Calculated properties

With GGA-PBE, we obtain for a (11-20) slab of LuSi2 in P6/mmm, hexagonal (film thickness 10.2 Å) a computed bandgap energy of 0.00 eV.

Calculations on ordered Sr0.5Ca0.5S0.5Te0.5 in R3m, rhombohedral with GGA-PBEsol yield a computed bandgap energy of 1.44 eV.